When Sb on In's site in InAlP2 (space group P-4m2) is calculated with r²SCAN, the Bader charge of the Sb atom (defect charge +2) is 0.87 e, the Bader charge of the Sb atom (defect charge +1) is 0.79 e, the Bader charge of the Sb atom (defect charge 0) is 0.75 e and the Bader charge of the Sb atom (defect charge -1) is 0.50 e.

When Hf0.5Zr0.5O2 in the polar orthorhombic Pca2_1 structure with S substituted on 1.56% of the anion sites (unstressed, disorder represented by a single Hf16Zr16O63S quasirandom cell) is calculated with LDA, the mean static permittivity (at fixed strain) is 23.1, the static permittivity along the long axis a (at fixed strain) is 20.6, the static permittivity along b (at fixed strain) is 25.5 and the static permittivity along the polar axis c (at fixed strain) is 23.2.

We ran ωB97X-D3(BJ) on the gas-phase ligand exchange Rh(Me-amd)(CO)2 + Al(CH3)3 → Rh(CH3)(CO)2 + Al(Me-amd)(CH3)2 (Me-amd: N,N'-dimethylacetamidinate) and found that its reaction entropy at 298 K and 1 bar is 12.6 J/(mol K) and its zero-point contribution to the reaction enthalpy is 0.2 kJ/mol.

When an In atom (bonded to 5 O; 3.81 Å from the defect) at interstitial H (charge -1; as a hydroxyl; nearest metals In at 2.4 Å, Ga at 2.4 Å, Ga at 2.5 Å, Ga at 2.8 Å and Ga at 3.1 Å) in amorphous ternary oxide containing indium and gallium in a mole ratio of 1 to 1 is calculated with LAK on r²SCAN geometries (remark: such values missed their lab check, which had only other elements; a learned potential made the glass; it may ionize in a larger cell; metals trap two of the electrons, and in HSE06 such forms are almost never as stable as charge +1), the quadrupole coupling C_Q of ¹¹⁵In is 138 MHz.